First-principles data

compound	symmetry	method	average nearest-neighbor distance around Pt (CN = 12) [Å]
orthorhombic Co-Pt-Cu compound CoPt₂Cu₃	Cmcm	DFT-PBEsol	2.619